First-principles data

| formula | symmetry | theory | result |
|---|---|---|---|
| ScMo2Fe9 | R-3m | r2SCAN with spin–orbit coupling | Mo orbital magnetic moment (spin quantization axis along c) 0.005 Bohr magnetons; orbital moment μ_L of Mo for spins parallel to the a axis 0.009 Bohr magnetons |
| Co₂LaAs₂ | No. 139 | r2SCAN with spin–orbit coupling | La orbital magnetic moment (spin quantization axis along c) -0.007 Bohr magnetons; orbital moment μ_L of La for spins parallel to the a axis -0.012 Bohr magnetons |